Simulation summary

When ordered ScTa0.5Nb0.5O4 [Cmmm, orthorhombic] (1 + 1 superlattice) is calculated with DFT (PBE), the crystallographic density D_x is 5.612 g/cc, the ⟨d_NN⟩ is 2.007 Å, the cell length a is 6.704 Å, the b is 6.925 Å, the lattice parameter c is 6.268 Å and the average nearest-neighbor distance around Nb (CN = 6) is 2.010 Å.
We ran PET-OMat-S (machine-learned potential) on BGaLi4Sb2 [R-3m, rhombohedral] (1 + 1 superlattice) and found that its Voigt–Reuss–Hill shear modulus is 12.71 GPa, its isotropic Young's modulus in the Voigt–Reuss–Hill (VRH) scheme is 34.27 GPa, its VRH Poisson's ratio is 0.348, its longitudinal sound speed in the polycrystalline material is 3.593 km/s, its transverse elastic wave velocity in the polycrystal is 1.734 km/s and its Debye temperature Θ_D from the average sound velocity is 224.5 K.
When AlGaAs2 [P3m1] (1 + 1 superlattice) is calculated with PBE+D3, the calculated electronic band gap is 0.91 eV.
When Pb3CdTe2Se2 [Cm] (1 + 1 superlattice) is calculated with DFT-LDA (remark: doubtful), the electron band mass is 0.16 mₑ.
We ran GW (G0W0@PBE) on ordered Sn0.5Si0.25Ge0.25C [P3m1, trigonal] (1 + 1 superlattice) and found that its calculated electronic band gap is 1.77 eV.
When B4CoFeNi2 [Pmm2, orthorhombic] (1 + 1 superlattice) is calculated with SevenNet-l3i5 (machine-learned potential), the Voigt–Reuss–Hill shear modulus is 84.25 GPa and the isotropic Young's modulus in the Voigt–Reuss–Hill (VRH) scheme is 228.6 GPa.
We ran DFT (PBEsol) on CNbSTa [Imm2, orthorhombic] and found that its cell length a is 3.040 Å, its b is 3.148 Å, its lattice parameter c is 10.99 Å, its crystallographic density D_x is 10.04 g/cc, its ⟨d_NN⟩ is 2.317 Å and its average nearest-neighbor distance around Ta (CN = 6) is 2.381 Å.
When ordered Ba0.5Sr0.5F2 [P4/nmm, tetragonal] (2 + 2 superlattice) is calculated with DFT (PBE), the calculated electronic band gap is 6.56 eV.
We ran DFT (PBEsol) on TiCrN2 [P4/nmm] (2 + 2 superlattice) (remark: not the ground state) and found that its calculated electronic band gap is 0.00 eV.
When ordered Cs0.25K0.75Cd0.5Hg0.5Sb [Pm, monoclinic] (1 + 1 superlattice) is calculated with PET-MAD-S 1.6+D3(BJ) (machine-learned potential), the Voigt–Reuss–Hill shear modulus is 17.27 GPa, the isotropic Young's modulus in the Voigt–Reuss–Hill (VRH) scheme is 42.01 GPa and the largest normal-mode wavenumber at the simulation cell's Brillouin-zone center is 167.7 cm-1.
We ran PET-OMat-S (machine-learned potential) on MnPtTe2 [Pmma] and found that its bulk elastic modulus is 70 GPa.
When α-stannous oxide is calculated with PBE+D3(BJ), the cell length a is 3.838 Å, the lattice parameter c is 4.748 Å, the crystallographic density D_x is 6.396 g/cc, the ⟨d_NN⟩ is 2.243 Å and the average nearest-neighbor distance around Sn (CN = 4) is 2.243 Å. In experiments on it, a = 3.803, c = 4.838 Å (black, litharge type) and the density is 6.45 g/cm³ (tetragonal, 298 K).
We ran SevenNet-l3i5 (machine-learned potential) on CoGe2La2Mn [P-4m2, tetragonal] and found that its volume per atom is 21.2 Å³ per atom.
When a sheet of TaSe2 (two layers, parallel, Se over a hollow) is calculated with DFT (PBEsol), the density of states N(E) averaged over approximately E_F ± 0.2 eV is 0.778 states/eV per atom.
We ran hybrid DFT (HSE06) on a nanosheet of PtSe2 (platinum diselenide) (two layers, turned 180°, Se over Se) and found that its E_vac − E_CBM is 4.40 eV.
We ran SevenNet-0+D3(BJ) (machine-learned potential) on a sheet of InGaSe2 (two layers, turned 180°, Se over Se) and found that its bilayer binding energy is 0.177 J m⁻².